Calculated properties

| formula | case | functional | remark | infrared intensity (per cell, field normal to the surface) [km/mol] |
|---|---|---|---|---|
| low-cristobalite SiO2(101) (single-silanol coverage: 4.9 nm⁻²) | band of the bend of OH bonded to Si (mixed with the rock of CH3 bonded to C; the higher in wavenumber of 2 such; one mode per cell) at the reacting site after the step O-HfCl3* + tBuOH → O-HfCl2(OtBu)* + HCl (earlier: HfCl4 binds at O-H and loses Cl as HCl), lateral cell size 1.6 nm² | rev-vdW-DF2 | not checked against measurements; the product may have lower forms | 5.3 |
| H-saturated Si(100)-2×1 (two H per dimer, one on each Si) | band of the bend of SiH bonded to three Si (8 modes per cell) at the reacting site after the step Si-H* + Ru(EtCp)(dmpd) → Si-Ru(EtCp)* + Hdmpd (dmpd = 2,4-dimethylpentadienyl), lateral cell size 1.2 nm² | rev-vdW-DF2 | not checked against measurements; the product may have lower forms | 0.6 |